Formula; Symmetry; System; Functional; Remark; Result
the gas-phase reaction Al(CH3)ClF → AlCl + CH3F; -; -; r²SCAN-D4//PBE0-D3(BJ); "the same calculation in ωB97M-V missed its lab check on main-group barriers; the program warned about an electronic state"; Eyring activation enthalpy at 298 K (single step) 424.0 kJ/mol
the reaction HCHO* → CH2* + O* on Si-terminated MnP-type RhSi(011) (axes b < a < c); -; -; rev-vdW-DF2; this method missed its lab check; "activation energy (Ea) relative to the adsorbed reactant state 1.20 eV; ETS − E(gas-phase reactant) -0.43 eV"
gaseous Si(NSi2H6)⁺; -; singlet, cation of: (disilylamido)silicon; ωB97X-D3(BJ); -; centre-to-ligand Si–N distance 1.628 Å
reaction 3/2 MoSi2(s) + MoO2Cl2(g) → 1/2 Mo5Si3(s) + SiO2(s) + 1/2 SiCl4(g); -; -; rev-vdW-DF2; this method missed its lab check, putting depositions too far uphill; "electronic energy of reaction -4.23 eV; reaction free energy at 200 °C with each gas at 1 bar -3.56 eV; reaction free energy at 300 °C with each gas at 1 bar -3.43 eV; reaction free energy at 400 °C with each gas at 1 bar -3.30 eV"
α-cristobalite SiO2(101) at a single-silanol coverage of 4.9 groups/nm²; -; etch step (*O)3SiF + CF4(g) → (*O)2SiF2 + *OCF3 (CF4 breaking the Si-O back bond), 1.63 nm² cell; HSE06-D3(BJ)//r²SCAN+rVV10 with a ωB97M-V cluster correction; not checked against measurements; "adsorption energy E_ads before reaction (negative = exothermic) -0.18 eV; E(product) − E(separated reactants) 0.45 eV"
polar orthorhombic (Pca21) ZrO2 with Ca on 3.12% of the cation sites and compensating vacancies on 1.56% of the O sites; -; (111) film at +2% biaxial strain, one quasi-random Zr31CaO63 cell, single domain, axis 1 the long one and 3 along the polarization as counted from fluorite; r²SCAN+rVV10; not checked against measurements; "elastic constant C44 72 GPa; elastic constant C55 60 GPa; elastic constant C66 92 GPa"
Ru(PhEt)(chd) adsorbed on Ru(0001) precovered with 5.0 H per nm²; -; 1.59 nm² cell, PhEt: ethylbenzene, chd: 1,3-cyclohexadiene; optB88-vdW//rev-vdW-DF2; "the same calculation in rev-vdW-DF2 missed its lab check on clean surfaces; the search may have missed a lower arrangement of the layer"; "adsorption energy E_ads (negative = bound) -1.80 eV; shift in adsorption energy vs. the clean surface (positive if weaker) 0.05 eV"
interstitial H2 molecule in a-InGaZnO of composition In:Ga:Zn = 1:4:1; -; -; HISS; "a learned potential made the glass; not checked against measurements"; "σ(min. single-hop Ea) over void-adjacent sites (H2 migration, q = 0) 0.57 eV; SD across sites bordering voids of the minimum one-step dissociation barrier of H2 to M–H and OH (charge state 0) 0.37 eV"
unsupported 8-cation-layer ZrO2 (001) slab cleaved from the monoclinic P21/c phase; -; with 2 × (O replaced by 2 F) on each face per 27 Å² cell; one-shot HSE06 on r²SCAN+rVV10 orbitals and geometries; "this method missed its lab check; the k-mesh can miss a band edge"; ionization energy from the bulk VBM averaged over both surfaces 10.07 eV
molybdenum; Im-3m, cubic; interstitial O (O_i), most stable site, O next to 6 Mo; r²SCAN; -; "shortest oxygen-molybdenum distance 1.95 Å; shortest distance from O to any Mo site of the undistorted host lattice 1.58 Å"
W(110) (clean) vs. a-SiO2 (4.1 OH nm⁻²); -; initial uptake of bis(cyclopentadienyl)dimethylhafnium with no inhibitor, precursor at 10 Pa; transition-state theory on rev-vdW-DF2//r²SCAN+rVV10 (no better than guessing on published processes); "this method missed its lab check on sticking probabilities; first steps on ideal surfaces, not a film's selectivity; one patch of a glass that a learned potential made; the slab has a lower form; this approach missed its lab check on selectivity; uptake on W(110) may be too high"; "log10 of the relative uptake rate on W(110) versus SiO2 at 150 °C 0.0; log10 of the relative uptake rate on W(110) versus SiO2 at 250 °C 0.1; log10 of the relative uptake rate on W(110) versus SiO2 at 350 °C 0.4"
La3TlC; Pm-3m; r2SCAN structure; GGA-PBEsol; -; "ballistic-limit conductance per cross-sectional area, current crossing the (001) plane 0.297 ×10¹⁵ S/m²; ballistic-limit conductance per cross-sectional area, current crossing the (110) plane 0.304 ×10¹⁵ S/m²; ballistic-limit conductance per cross-sectional area, current crossing the (111) plane 0.308 ×10¹⁵ S/m²"